DFT results

Within r2SCAN+rVV10, CF/hydroxylated anatase TiO₂(001), terminal OH density 4.7 nm⁻² (adsorbed without dissociation, 0.78/nm²) (remark: a self-trapped state could be lower; the gap nearly closes, so it's sensitive to the cell and method; the real surface's reconstruction is left out; at best metastable, as a reacted form is lower in r2SCAN+rVV10; a bond of the surface opens) is found to have a shortest bond from adsorbate C to surface Ti of 2.23 Å, a shortest bond from adsorbate C to surface O of 1.22 Å and a largest change in C-F bond length on adsorption of 0.077 Å.
Within r2SCAN+rVV10, SiMe4 adsorbed on bare TiN(111), ending in Ti (adsorbed without dissociation, 1.08/nm²) (remark: the slab's magnetism is unchecked; the slab's magnetism is probably much exaggerated; at best metastable, as a reacted form is lower in r2SCAN+rVV10) is found to have a shortest bond from adsorbate C to surface Ti of 2.50 Å, a shortest bond from adsorbate H to surface Ti of 2.11 Å, a largest change in C-H bond length on adsorption of 0.086 Å and a largest change in Si-C bond length on adsorption of 0.031 Å.